At the PBEsol level, tetragonal MgAu8 (I4/mmm) (using the MgPt8 cell parameters) shows a theoretical E_gap of 0.00 eV.
According to r2SCAN, rhombohedral MoSi4C5 (R3m) has a theoretical E_gap of 0.00 eV.
At the optPBE-vdW level, TiRu6Al5 (Cmmm) shows a theoretical E_gap of 0.00 eV.
According to r2SCAN0, YLuAl2O6 (P4/mmm) has a theoretical E_gap of 5.65 eV.
According to HSE06, Cu7In (Fm-3m) has a theoretical E_gap of 0.00 eV.
According to PBEsol+SOC, tetragonal WAu4 (I4/mmm) has a theoretical E_gap of 0.00 eV.
At the AK13 level, monoclinic PNO2F6 (C2/m) (-1% equibiaxial strain in (001)) shows a theoretical E_gap of 3.31 eV.
According to HSE06, trigonal In3GaN3Sb (P3m1) (uniaxially strained by +1.5% along [0001]) has a theoretical E_gap of 0.00 eV.